| Formula | Case | Theory | Remark | log₁₀ of the reaction probability per gas-surface collision at 300 °C, without blocking by the layer |
|---|---|---|---|---|
| step HCOOH* → CHOH* + O* on DMBD-precovered Ru(0001) (1.3 DMBD/nm²) | 1.59 nm² cell, dmbd: 2,3-dimethylbutadiene | harmonic transition-state theory on RPBE//rev-vdW-DF2 | any barrier to entering the layer is left out | -11.6 |